Computed values

r2SCAN gives In₆P₄AsSb in Cm a formation energy per atom of -0.32 eV per atom.

PBE predicts that the (100) face of PdNiGe₂ in Pmn2₁ (3.5 Å film) (remark: doubtful: it includes the strain energy of another functional's geometry) has an E_surf of 0.92 J/m2.

PBE gives the (11-20) face of Al₂CS in P3m1 (3.5 Å film) an E_surf of 0.90 J/m2.

PBE gives the (100) surface of Pb4SnSe5 in I4/mmm (6.4 Å film) an E_vac − EF of 4.05 eV.

LDA gives the (100) surface of CoNiSi4 in C2/m (12.4 Å film) a mean density of states in a window of roughly ±0.2 eV centred on EF of 0.274 states/eV per atom.

LDA gives the (010) surface of α-V2O5 in Pmmn (11.7 Å film) a VBM depth below vacuum of 6.91 eV.

PBE gives Bi_Mg (site 1 of 3) in CaMg₇Si₄ in P-43m (1 in 14) a substitutional energy of 1.35 eV.

PBEsol gives Va_Mo[0] (site 1 of 2) in ordered W₀.₄Mo₀.₆N in P-6m2 (40-atom cell, from the pure elements) a formation energy of 0.05 eV.